DFT results

According to HSE06 ΔSCF on r²SCAN+rVV10 geometries, an Al atom (bonded to O and 2 C, and to N of the surface) of intact adsorbed AlMe2(OiPr) on Si(100)-(2×1) with one NH$_2$ and one H coadsorbed on each dimer in a non-alternating arrangement along the row (adsorbed at a surface density of 0.85 × 10¹⁴ per cm²) (remark: its lab check passed, but had no case like this; its calibration, in a metal, may not carry over) has a core-level Al 2p3/2 binding energy (from the vacuum level of the adsorbate-free surface, calibrated to one measured line) of 76.72 eV.

According to PBEsol ΔSCF on r²SCAN+rVV10 geometries, a surface Al atom (bonded to 9 Al, and to Ge of the adsorbate; 0.2 Å above the adsorbate-free surface's top heavy atom) beside the adsorbed product of the step GeH4 → GeH3* + H* on bare Al(111) (coverage 0.91 per nm²) (remark: its lab check passed, but had no case like this; the product may have lower forms) has a core-level Al 2p3/2 binding energy (from the Fermi level, calibrated to one measured line) of 72.77 eV and a core-level Al 2p3/2 binding-energy shift (relative to the substrate's own line) of 0.12 eV.

According to PBEsol ΔSCF on r²SCAN+rVV10 geometries, a surface Al atom (bonded to F and 4 O, and to C of the adsorbate; 1.8 Å below the adsorbate-free surface's top heavy atom) beside intact adsorbed CF2 on a-Al$_2$O$_3$ (7.2 F/nm²) (adsorbed at a surface density of 0.90 × 10¹⁴ per cm²) (remark: its lab check passed, but had no case like this; one small patch, and a learned potential made the glass; the surface is metastable, as it has a lower form; its calibration, in a metal, may not carry over; at best metastable, as a reacted form is lower) has a core-level Al 2p3/2 binding energy (from the vacuum level of the adsorbate-free surface, calibrated to one measured line) of 81.44 eV.

At the r²SCAN ΔSCF on r²SCAN+rVV10 geometries level, a surface Al atom (bonded to 3 N, and to C of the adsorbate; level with the adsorbate-free surface's top heavy atom) beside reacted AlEt3 (split into C4H10Al (on Al and N) and C2H5 (on Al)) on clean AlN(10$\bar{1}$0) (adsorbed at a surface density of 1.08 × 10¹⁴ per cm²) (remark: its lab check passed, but had no case like this; its calibration, in a metal, may not carry over; other products may be lower) shows a core-level Al 2p3/2 binding energy (from the vacuum level of the adsorbate-free surface, calibrated to one measured line) of 78.42 eV.